First-principles data

According to PBEsol, ordered In0.25Ga0.75N (No. 160) has a formation energy per atom of -0.38 eV/atom.
At the HISS level, Pd3Ti (No. 139) shows a calculated E_g of 0.00 eV.
At the PET-OMat-S+D3(BJ) (machine-learned potential) level, Al6InN7 (No. 160) shows a softest optical mode frequency at q = 0 (negative if unstable) of 74.42 cm⁻¹.
At the rev-vdW-DF2 level, BaPdZn2Ga (Imm2) (at 2 GPa) shows a cell volume per atom of 21.3 Å³ per atom.
At the rVV10 level, HfIn2N2 (No. 6) shows a cell volume per atom of 17.1 Å³ per atom.
At the LAK level, ordered LaW2PbSi0.5Ge0.5C (No. 107) (remark: doubtful: it includes the strain energy of another functional's geometry) shows an energy of mixing ΔE_mix (reference states: La2W4SiGe3C2 and La2W4Pb3SiC2, both in space group I4mm) of -40.89 meV per atom.
At the r²SCAN+D3(BJ) level, 1T-VSe2 (P-3m1) (+4.5% shear strain between [1-100] and [11-20]) shows a calculated E_g of 0.00 eV.
At the HSE06 level, IrV5 (No. 65) shows an electronic density of states near the Fermi level (within about 0.2 eV) of 0.482 states/eV per atom.
At the optB86b-vdW level, tetraindium triselenide (In4Se3) (No. 166) shows an electronic density of states near the Fermi level (within about 0.2 eV) of 0.432 states/eV per atom.
According to HSE06, CdHg4Mg2S7 (No. 160) ((0001) plane strained biaxially by +1.5%) has a softest optical mode frequency at q = 0 (negative if unstable) of 19.07 cm⁻¹.
At the HSE06 level, vanadium monoselenide (VSe) (No. 187) shows a softest optical mode frequency at q = 0 (negative if unstable) of 318.3 cm⁻¹.
At the PBEsol level, ordered Zr0.5Ti1.5Ge (No. 107) shows a softest optical mode frequency at q = 0 (negative if unstable) of 115.1 cm⁻¹.
According to LDA, MgNiPtZn (No. 216) has an electronic density of states near the Fermi level (within about 0.2 eV) of 0.452 states/eV per atom and an average electron speed at the Fermi level of 5.656 10⁵ m/s.
At the MACE-MPA-0 (machine-learned potential) level, ordered NbTaSi0.25Ge0.75 (No. 38) shows a formation energy per atom of -0.37 eV/atom.
At the optB88-vdW level, ordered Sn0.5Ge0.5Se2 (No. 12) ((100) plane strained biaxially by -1.5%) (remark: without LO-TO splitting) shows a highest phonon wavenumber at q = 0 (without LO–TO splitting) of 247 cm⁻¹.
According to PBEsol, NiRuTaZn (No. 47) has a formation energy per atom of -0.22 eV/atom.
At the HSE06 level, AsB7N6 (No. 160) shows a formation energy per atom of -0.83 eV/atom.
At the HSE06 level, Ge3C (P3m1) (-2.4% biaxial strain in the (10-10) plane) shows an electronic density of states near the Fermi level (within about 0.2 eV) of 0.097 states/eV per atom.
At the r²SCAN+D3(BJ) level, Zr3S3Se2Te (P3m1) (-1.6% biaxial strain in the (0001) plane) shows a cell volume per atom of 24.3 Å³ per atom.
According to HSE06, CuHf4Pt (No. 123) (remark: without LO-TO splitting) has a highest phonon wavenumber at q = 0 (without LO–TO splitting) of 178 cm⁻¹.
According to r²SCAN+SOC, AlBa2Ca (No. 123) has an electronic density of states near the Fermi level (within about 0.2 eV) of 0.787 states/eV per atom and an average electron speed at the Fermi level of 3.401 10⁵ m/s.
According to RPA@r²SCAN, GaIrSrTi (No. 216) (remark: doubtful: it includes the strain energy of another functional's geometry) has a formation energy per atom of -0.14 eV/atom.
At the MS-PBEl level, Hf2PdSe3Te3 (No. 146) (remark: doubtful: the gap is so narrow that the bands may be inverted) shows a hole conductivity effective mass (directional harmonic mean) of 0.493 m0.
At the PBEsol level, BaLa4O9Sr2 (No. 146) shows a single-crystal elastic constant C44 of 20.51 GPa, a maximum zone-centre phonon frequency ω_max of the modelled cell of 601.3 cm⁻¹, an energy of mixing ΔE_mix (reference states: Ba3La4O9 and Sr3La4O9, both in space group R3) of -1.159 meV per atom, a VRH Poisson's ratio of 0.362, a longitudinal sound velocity v_l (polycrystalline) of 4.878 km s⁻¹ and an isotropic aggregate V_S of 2.269 km s⁻¹.
At the PET-OMat-S (machine-learned potential) level, BaSr7Pb16 (Pm) shows a shear modulus (VRH average) of 9.19 GPa, an isotropic Young's modulus in the Voigt–Reuss–Hill (VRH) scheme of 24.76 GPa, a VRH Poisson's ratio of 0.347, a longitudinal sound velocity v_l (polycrystalline) of 2.206 km s⁻¹, an isotropic aggregate V_S of 1.067 km s⁻¹ and an elastic-constant Debye temperature T_D of 109.3 K.
At the rVV10 level, ZrPt2Se3Te3 (P3m1) (remark: without LO-TO splitting) shows a highest phonon wavenumber at q = 0 (without LO–TO splitting) of 219 cm⁻¹.
According to HSE06, GaGe2Sb (No. 122) (remark: doubtful) has a calculated direct band gap of 0.256 eV.
According to HSE06, HgZnCdSe3 (Cc) has a cell volume per atom of 27.0 Å³ per atom.
According to PBEsol, GePtTi (No. 187) has a single-crystal elastic constant C33 of 253.2 GPa, a single-crystal elastic constant C44 of 71.61 GPa, a VRH Poisson's ratio of 0.331, a longitudinal sound velocity v_l (polycrystalline) of 4.920 km s⁻¹, an isotropic aggregate V_S of 2.472 km s⁻¹ and an elastic-constant Debye temperature T_D of 334.1 K.
According to Stillinger-Weber (force field), HgZn3S2Te2 (R3m) (remark: without LO-TO splitting) has a highest phonon wavenumber at q = 0 (without LO–TO splitting) of 438 cm⁻¹.
According to rigid-ion Morse (force field), MnNiO2 (No. 65) (under an applied pressure of 4 GPa) has a softest optical mode frequency at q = 0 (negative if unstable) of 141.8 cm⁻¹.
According to GW (G0W0@HSE06), Cl3InK (No. 146) (+1% (0001) biaxial strain, out-of-plane dimension fixed) has a calculated E_g of 4.66 eV.